Computed values

Task: estimate the HISS result for interstitial O atom in the vicinity of the a-HfO2/a-In3GaZn2O8 interface (layer: amorphous HfO2, distance from interface 1: 5.1 Å, bonded atoms: 3 Hf + 1 O (charge +2), 3 Hf (charge -2)) (remark: one site in one model; the defect moves or rebonds away from this site; a charge may be bound only by the small cell; the same calculation in HSE06 missed its lab check).
Answer: effective correlation energy U_eff at charge state +1 -0.35 eV

Q: What does r2SCAN+rVV10 give for S on O's site near the interface of amorphous Al2O3 on monolayer MoS2 (6.6 Å into the amorphous Al2O3 from interface 1, at a site bonded to 3 Al) (remark: one site in one model; includes a wider rearrangement of the stack; the same calculation in HSE06 missed its lab check)?
A: The effective correlation energy U_eff at charge state +1 is -1.53 eV.

Task: estimate the HISS result for N substituting for O near the interface of SiO2 on Si3N4 (z = 5.2 Å into a-SiO2 (z = 0 at interface 2), bonding neighbors: 2 Si) (remark: one site in one model; not converged with the cell's size; the same calculation in HSE06 missed its lab check).
Answer: effective correlation energy U_eff at charge state 0 2.53 eV

Q: What does HISS give for Mo on Al's site near the interface of amorphous Al2O3 on amorphous InGa3Zn2O8 (0.0 Å into the amorphous InGa3Zn2O8 from interface 1, at a site bonded to 5 O) (remark: one site in one model)?
A: The effective correlation energy U_eff at charge state +2 is 1.29 eV.

Task: estimate the TASK result for a Ga-site vacancy near the interface of Al2O3 on GaAs(001) terminated by Ga (9.0 Å into the GaAs from interface 2, the lower cation-terminated (001) face of GaAs against Al2O3, at a site bonded to 4 As) (remark: one site in one model; the same calculation in HSE06 missed its lab check).
Answer: effective correlation energy U_eff at charge state -2 0.31 eV

Q: What does r2SCAN meta-GGA give for interstitial O atom in the vicinity of the a-HfO2/a-InGaZnO4 interface (in a-InGaZnO4 0.7 Å from interface 2, nearest neighbours 1 Hf + 1 In + 1 O when q = +1, 2 Hf + 1 In when q = -2) (remark: one site in one model; the defect moves or rebonds away from this site; the same calculation in HSE06 missed its lab check)?
A: The effective correlation energy U_eff at charge state -1 is -0.32 eV.

Task: estimate the TASK result for interstitial H near the interface of amorphous La2O3 on amorphous SiO2 (4.0 Å into the amorphous La2O3 from interface 1, bonded to 1 O at charge +2, bonded to 2 La at charge -1) (remark: one site in one model; the H stays a proton, with its electrons on the stack's own atoms; not converged with the cell's size; a charge may be bound only by the small cell; its depth differs with its charge; the same calculation in HSE06 missed its lab check).
Answer: effective correlation energy U_eff at charge state +1 3.85 eV

Q: What does r2SCAN meta-GGA give for a Si vacancy near the interface of HfO2/SiO2 on Si(110) (4.4 Å into the Si from interface 4, the lower (110) face of Si against SiO2, at a site bonded to 4 Si) (remark: one site in one model; a nearby site is lower; a lower state of another sort isn't counted; a broken-symmetry spin state; the same calculation in HSE06 missed its lab check)?
A: The effective correlation energy U_eff at charge state 0 is 0.57 eV and the effective correlation energy U_eff at charge state -1 is 0.34 eV.

Task: estimate the HSE06 hybrid DFT result for N on O's site near the interface of amorphous Al2O3 on amorphous InGaZnO4 (1.4 Å into the amorphous Al2O3 from interface 2, at a site bonded to 3 Al) (remark: one site in one model; includes a wider rearrangement of the stack; not converged with the cell's size; an unsure charge correction; this method missed its lab check).
Answer: effective correlation energy U_eff at charge state +4 1.66 eV and effective correlation energy U_eff at charge state +3 -1.08 eV

Q: What does r2SCAN meta-GGA give for interstitial H near the interfaces of Hf0.5Zr0.5O2 on an interfacial SiO2 layer on Si(001) (at 0.7 Å from interface 2 into a-SiO2 (first a-SiO2/Hf0.5Zr0.5O2 interface), q = +1: bonded to 1 O, q = -1: bonded to 1 Hf) (remark: one site in one model; the H stays a proton, with its electrons on the stack's own atoms; its depth differs with its charge; the same calculation in HSE06 missed its lab check)?
A: The effective correlation energy U_eff at charge state 0 is -3.91 eV.

Q: What does HISS give for interstitial O near the interface of monoclinic HfO2(001) on amorphous SiO2 (0.3 Å into the monoclinic HfO2 from interface 2, bonded to 2 Si at charge +2, bonded to 2 Si at charge -2) (remark: one site in one model; the defect moves or rebonds away from this site; its depth differs with its charge; the same calculation in HSE06 missed its lab check)?
A: The effective correlation energy U_eff at charge state +1 is 0.39 eV and the effective correlation energy U_eff at charge state 0 is 1.34 eV.

Q: What does HSE06 hybrid DFT give for O substituting for C close to the interface of SiO2 with the polar 4H-SiC surfaces (4H-SiC(000-1) C face against SiO2, interface 2, 3.6 Å into the 4H-SiC, 4 Si nearest neighbours) (remark: one site in one model; this method missed its lab check)?
A: The effective correlation energy U_eff at charge state +1 is -0.24 eV and the effective correlation energy U_eff at charge state 0 is 2.05 eV.